According to r2SCAN ΔSCF on r2SCAN+rVV10 geometries, a V atom (in Cl2H2O2V; bonded to 2 O and 2 Cl, and to O of the surface) of the adsorbed product of the step O-VOCl2* + H2O → O-VCl2(OH)2* (earlier: VOCl3 binds at O-H and loses Cl as HCl) on (101) surface of α-cristobalite SiO2 with a single-silanol density of 4.9 nm⁻² (0.61 nm⁻² coverage) (remark: its lab check passed, but had no case like this; its calibration, in a metal, may not carry over; the product may have lower forms; less sure, as electrons probably drifted into a level that the hole pulls down; less sure for a transition metal in a compound) has a V 2p3/2 core ionization energy (relative to the vacuum level of the surface with no adsorbate, calibrated using one experimental peak) of 523.97 eV.